Calculated properties

tetragonal ordered Mg0.25Hg0.25Cd0.5Se in I-42m by HSE => V/N 28.4 Å³/atom